First-principles data

PBE+D3(BJ) predicts that Ga2TeSe in P-6m2 (P-6m2 order with 30% unlike pairs) has a lattice constant a of 3.935 Å, a lattice constant c of 16.28 Å, a density of 5.264 g/cm³ and a mean distance to the nearest neighbour of 2.517 Å. LAK predicts that Hf₂CN in R3̄m (+0.5% (0001) biaxial strain) has a density of states within about 0.2 eV of the Fermi level of 0.203 states/eV per atom and a mean Fermi velocity of 9.726 10⁵ m/s. PBE gives Zr₃Si₃N₈ in R3 a static dielectric constant of 23.0. LDA gives Pb₂LiCsCl₆ in P4/mmm a hole mass (harmonic mean over directions) of 0.168 m_e.